## As₃Se₂ (space group R3̄m)
rev-vdW-DF2 results
volume: 22.2 Å³/atom

## Al₂B₂Ba₃F₂O₁₀Ti (space group Amm2)
r2SCAN results
volume: 12.3 Å³/atom